First-principles data

Compound & Symmetry & Method & Result \\
\hline
SrPdInGa3 & Cmcm, orthorhombic & DFT-r2SCAN & mean shortest distance from Ga to any other atom 2.709 angstrom \\
InAlGaNAs2 & P1, triclinic & DFT-PBEsol & mean shortest distance from Ga to any other atom 2.131 angstrom \\
In4GaAlN3As3 & Cm, monoclinic & DFT-r2SCAN & mean shortest distance from Ga to any other atom 1.949 angstrom; mean shortest distance from In to any other atom 2.268 angstrom \\